Calculated properties

compound	space group	system	theory	remark	result
RhPt2B	Pmmn	-	r²SCAN+SOC	-	DOS near E_F (about ±0.2 eV) 0.622 states/eV per atom
(0001)-oriented trigonal Sr₂PtIn₆ surface	P-3m1	t_film = 12.6 Å	r2SCAN	doubtful	DOS near E_F (about ±0.2 eV) 0.666 states/eV per atom
CrAl4	-	(101) film, about 12 Å thick ({215} on the underlying tetragonal axes), with Ga for the outermost Al	rMS-RPBEl	-	DOS near E_F (about ±0.2 eV) 0.478 states/eV per atom; spin polarisation of the electronic states near the Fermi level -17.96 %; maximum site-projected spin moment 2.907 Bohr magnetons
(0001)-oriented rhombohedral TiCo₃ surface	R-3m	t_film = 12.3 Å	r2SCAN	doubtful	DOS near E_F (about ±0.2 eV) 0.795 states/eV per atom; spin polarisation of the electronic states near the Fermi level -73.24 %; maximum site-projected spin moment 1.589 Bohr magnetons
(010)-oriented orthorhombic Sr₂CaIr surface	Pnma	t_film = 9.7 Å	HSE06	-	DOS near E_F (about ±0.2 eV) 0.321 states/eV per atom
(110)-oriented tetragonal Co₅Si surface	P4/mmm	t_film = 9.1 Å	r2SCAN	-	DOS near E_F (about ±0.2 eV) 0.639 states/eV per atom; spin polarisation of the electronic states near the Fermi level -53.16 %; maximum site-projected spin moment 2.063 Bohr magnetons
Au2SiTe4	-	(101) film, about 10 Å thick (on the ordered crystal's own axes)	HSE06	-	DOS near E_F (about ±0.2 eV) 0.491 states/eV per atom
tetragonal Ta₅Rh	P4/mmm	-	MS-B86bl	-	DOS near E_F (about ±0.2 eV) 0.796 states/eV per atom